Simulation summary

A Ga atom (neighbours O at 1.83, 1.88 and 1.96 Å; H at 1.52 Å; nearest metal In at 3.08 Å; 1.52 Å from the defect) at an O vacancy holding two H (charge 0; as two H on metals; the missing O was bonded to 2 In and 1 Ga; nearest metals Ga at 1.8 Å, In at 2.3 Å, Zn at 2.8 Å, In at 2.9 Å and Zn at 3.5 Å) in amorphous InGaZnO4 quenched at 270 K/ps was studied in HSE06 on r2SCAN geometries (remark: such values missed their lab check; a learned potential made the glass; includes a lasting rearrangement of the glass), where its quadrupole coupling C_Q of ⁷¹Ga equals -41.8 MHz and its field-gradient asymmetry η equals 0.65.